Calculated properties

* CH₃NH₂* → CH₃NH* + H* on Mo(111): rev-vdW-DF2 (remark: this method missed its lab check) activation barrier from the adsorbed reactant 0.76 eV, energy of the transition state relative to the gas-phase reactant -0.50 eV
* elementary step CHNH₂* + * → NH₂* + CH* on Ru(101̄5): r2SCAN+rVV10//rev-vdW-DF2 (remark: the same calculation in rev-vdW-DF2 missed its lab check) activation barrier from the adsorbed reactant 1.00 eV